At the AM05 level, rhombohedral Hf-W-Mn compound Hf2W3Mn [R-3m, rhombohedral] shows a frequency of the lowest Γ-point optical mode (negative values denote imaginary frequencies) of 115.6 cm-1.

At the r²SCAN+rVV10 level, HfZrS2Te2 [P-3m1] shows a frequency of the lowest Γ-point optical mode (negative values denote imaginary frequencies) of 25.42 cm-1.

According to r²SCAN, rhombohedral gallium aluminum nitride Ga3AlN4 [R3m, rhombohedral] (ε = +1.6% along [11-20], all other strain components zero) has a frequency of the lowest Γ-point optical mode (negative values denote imaginary frequencies) of 107.9 cm-1.

At the PBEsol level, Y3Zn [P4/mmm] shows a frequency of the lowest Γ-point optical mode (negative values denote imaginary frequencies) of 99.98 cm-1, a phonon-limited in-plane resistivity ρ_ab at room temperature of 50.81 μΩ·cm, a phonon-limited electrical resistivity ρ_c at room temperature of 92.57 μΩ·cm, an electron-phonon mass enhancement parameter λ of 0.508 and a 300 K electron mean free path of 2.964 nm.